crystal	symmetry	system	theory	remark	result
amorphous oxide with a metal composition of In:Ga:Zn = 1:3:2	-	O atom (bonded to 1 In and 2 Ga; 3.25 Å from the defect) at an O vacancy (charge +2; the missing O was bonded to 2 In and 1 Ga; nearest metals Ga at 2.0 Å, Ga at 2.4 Å, In at 2.4 Å, In at 3.0 Å and Ga at 3.0 Å)	r²SCAN	not checked against measurements; a learned potential made the glass; includes a lasting rearrangement of the glass; without the cell's charged background, about 0.2 eV higher per unit of positive charge; with the core hole its sign may differ	initial-state chemical shift of the O 1s binding energy from its mean in the defect-free film 0.35 eV; initial-state O 1s core-level binding energy shift relative to the same atom in the defect-free structure -0.03 eV
amorphous indium-zinc oxide (1:3 In:Zn)	-	Zn atom (neighbours O at 1.94, 1.96, 1.98 and 2.02 Å; nearest metal Zn at 2.92 Å), defect-free, melt-quenched sample 2	r²SCAN	not checked against measurements; a learned potential made the glass	initial-state chemical shift of the Zn 1s binding energy from its mean in the defect-free film 0.09 eV
the gas-phase dissociative electron attachment e⁻ + SiClI → SiCl⁻ + I	-	-	ωB97M-V//ωB97X-D3(BJ)	not checked against measurements	thermochemical reaction threshold ΔE(0 K) 1.81 eV
gaseous AlBr2	-	name: aluminium dibromide	PBE0-D3(BJ)//ωB97X-D3(BJ)	not checked against measurements	IP_vert 8.57 eV; vertical electron affinity 1.84 eV; EA_ad 2.38 eV; vertical electron detachment energy of the anion 2.88 eV
F-substituted α-cristobalite SiO₂(101) (4.9 F/nm² before substitution, 1.8 O/nm² removed, 2 F added per O removed)	-	1.63 nm² supercell	r2SCAN+rVV10	-	average Bader charge, before surface modification, on surface Si atoms that receive 1 added F 3.37 e; mean atoms-in-molecules (AIM) Bader charge after the modification for surface Si having 1 added F in its coordination shell 3.38 e; avg. Si-O back bond length, surface before modification, intact bonds, surface Si with 1 added F 1.612 Å; post-modification average Si–O back-bond distance (unbroken bonds) at surface Si sites with 1 added F 1.604 Å
Ru(acac)2* → Ru(acac)* + acac* on Ru(101̄5)	-	acac: acetylacetonate	r2SCAN+rVV10//rev-vdW-DF2	the same calculation in rev-vdW-DF2 missed its lab check; the barrier may be too low, as DFT didn't follow the whole path	ETS − EIS, with the adsorbed reactant as initial state 0.38 eV
CuAu-ordered Ga₀.₅Al₀.₅As	P4̄m2	point defect Fᵢ, atomically ordered alloy	DD-RSH-CAM	-	d_min(F–Al), q = +1 1.72 Å; d_min(F–Al), q = -1 1.92 Å
AlBr on the (110) surface of tungsten	-	-	r2SCAN+rVV10//rev-vdW-DF2	the same calculation in rev-vdW-DF2 missed its lab check	adsorption energy (negative values indicate binding) -3.41 eV; E_form (ref. Al(s), HBr(g), H₂(g)) -2.67 eV
the gas-phase dissociative electron attachment e⁻ + Mo(NtBu)(NMe2)2 → Mo(NtBu)(NMe2)⁻ + NMe2	-	-	r2SCAN-D4//ωB97X-D3(BJ)	not checked against measurements; a ground state's spin is unsure	thermochemical reaction threshold ΔE(0 K) 2.35 eV
bare amorphous InGaZnO4	-	C atom (bonded to 2 F, and to O and Ga of the surface) of intact adsorbed CF2, coverage 0.86 per nm²	r2SCAN+rVV10	one small patch, and a learned potential made the glass; at best metastable, as a reacted form is lower; a bond of the surface opens	minimum bond distance r_min(C–F) 1.35 Å; max. C-F bond distance 1.41 Å; C–O bond length to the surface 1.35 Å; C–Ga bond length to the surface 2.02 Å; vertical distance above the highest heavy atom of the adsorbate-free surface 0.0 Å
TaAs	I41md	free-standing 1.76 nm thick (001) film, 12 atomic layers, unlike faces with the top one Ta-terminated, 300 K, current along the more conductive in-plane <100> axis	PBEsol on rescaled r2SCAN geometries	not checked against measurements	ballistic conductance divided by width (Gb/W) 8.15 G₀/nm; ballistic conductance per unit cross-sectional area 0.361 ×10¹⁵ S/m²; per-area ballistic conductance ratio (G/A)/(G/A)_bulk 8.91; fraction of bulk conductivity at the same constant scattering time 6.00; relative contribution of the majority spin channel to the total ballistic conductance 51 %
gas-phase reaction ZrCl4(NHMe2) → ZrCl4 + HNMe2	-	-	a collision-limit estimate on CCSD(T)//PBE0-D3(BJ)	not checked against measurements	maximum possible log10 k∞ at 200 °C, k∞ in s⁻¹ 6.0; maximum possible log10 k∞ at 300 °C, k∞ in s⁻¹ 8.1; maximum possible log10 k∞ at 400 °C, k∞ in s⁻¹ 9.6
Ta(NH₃)Br₂* → Ta(HBr)(NH₂)Br* on the N-terminated ε-TaN(101̄1) surface	-	-	harmonic transition-state theory on rev-vdW-DF2	this method missed its lab check on barriers; a lower path, on which other bonds change too, may exist; the barrier may be too low, as DFT didn't follow the whole path	decadic logarithm of the forward rate coefficient in s⁻¹ at 200 °C -8.6; decadic logarithm of the forward rate coefficient in s⁻¹ at 300 °C -4.9; decadic logarithm of the forward rate coefficient in s⁻¹ at 400 °C -2.4; base-10 logarithm of the reverse reaction rate constant in s⁻¹ at 300 °C 5.9
bare Si(001)-2×1	-	band of the Si-H stretch of SiH bonded to Ge and two Si (one mode per cell) at the reacting site after the step SiH3CH3(g) → SiH2CH3* + H* (at the two atoms of one dimer (bare Si and bare Ge)), 2.4 nm² surface cell	rev-vdW-DF2	the product may have lower forms	harmonic normal-mode frequency 2076 cm⁻¹
dissociative electron attachment to gas-phase WHF₂ yielding F⁻ and WHF	-	-	r2SCAN-D4//ωB97X-D3(BJ)	not checked against measurements; a ground state's spin is unsure	thermochemical reaction threshold ΔE(0 K) 2.62 eV
O vacancy near the amorphous HfO₂/amorphous In₃GaZn₂O₈ interface	-	0.4 Å from interface 1 in a-HfO₂, coordinated by 2 Hf, 1 In and 1 Zn	HISS	one site in one model; includes a wider rearrangement of the stack; not converged with the cell's size; a lower structure may be missing; the same calculation in HSE06 missed its lab check	effective correlation energy U_eff at charge state +1 -0.88 eV